Simulation summary

According to r²SCAN, ScHf$_4$N$_4$ (I4/m) has an optical reflectivity R at 450 nm of 58 %, an optical reflectivity R at 550 nm of 65 %, an optical reflectivity R at 633 nm of 63 % and an optical reflectivity R at 650 nm of 62 %.
At the HSE06 level, BiAlBr$_6$ (P$\bar{1}$) shows a calculated bandgap energy of 3.64 eV.
According to r²SCAN, Sc$_6$Zn$_5$Sn (Cmmm) has an elastic stiffness C11 of 161 GPa, an elastic stiffness C12 of 18.1 GPa, an elastic stiffness C13 of 69.3 GPa, an elastic stiffness C22 of 155 GPa, an elastic stiffness C23 of 63.0 GPa and an elastic stiffness C33 of 112 GPa.
At the r²SCAN level, La$_5$V$_3$O$_7$S$_6$ (Pmmn) shows a La 5d orbital occupancy per atom of 1.2, an occupied La 5d band centre relative to E$_F$ of -4.46 eV, a La 4f orbital occupancy per atom of 0.2, an occupied La 4f band centre relative to E$_F$ of -3.51 eV, a V 3d orbital occupancy per atom of 3.2 and an occupied V 3d band centre relative to E$_F$ of -3.45 eV.
At the r²SCAN level, LaAuZn$_4$ (Cmcm) shows an ε″ (interband, 3 eV) of 9.3 and an ε″ (interband, 5 eV) of 5.9.
At the r²SCAN level, Mg$_5$Ag$_2$Ga$_2$ (C2/m) shows an E$_f$ of -0.11 eV per atom.
At the r²SCAN level, Pd8Bi2Se (Immm) shows a Pd 4d orbital occupancy per atom of 9.4, an occupied Pd 4d band centre relative to E$_F$ of -2.68 eV, a Bi 6s orbital occupancy per atom of 1.7, an occupied Bi 6s band centre relative to E$_F$ of -11.36 eV, a Bi 6p orbital occupancy per atom of 3.1 and an occupied Bi 6p band centre relative to E$_F$ of -4.09 eV.
According to r²SCAN+rVV10, C$_{16}$H$_{19}$IO$_3$S (P$\bar{1}$) has a mean C Bader volume of 9.2 Å^3, a mean H Bader volume of 6.8 Å^3, a mean O Bader volume of 16.9 Å^3, a mean S Bader volume of 6.8 Å^3 and a mean I Bader volume of 42.4 Å^3.